O₈V₃YZn (Cc) by PBE+U → formation energy -2.69 eV per atom
ordered PbZnSeTe₀.₅S₀.₅ (P3m1) by PBEsol → formation energy -0.39 eV per atom
plattnerite (lead(IV) oxide) by PBE → formation energy -0.83 eV per atom [measured: formation enthalpy -277.4 kJ/mol (plattnerite, 298.15 K)]
AsNY₂ (P3m1) by PBE (remark: doubtful: it includes the strain energy of another functional's geometry) → formation energy -1.09 eV per atom
Tm2Co3PtSi4 (P-4m2) by PBE → formation energy -0.87 eV per atom
lanthanum tantalate (Pmn2₁) by PBE (remark: doubtful: it includes the strain energy of another functional's geometry) → formation energy -3.10 eV per atom
Li₂N₈Pd₃S (R3̄m) by PBE → formation energy 0.85 eV per atom
Fe₂Lu (Fd3̄m) by SevenNet-0 (machine-learned potential) → formation energy -0.25 eV per atom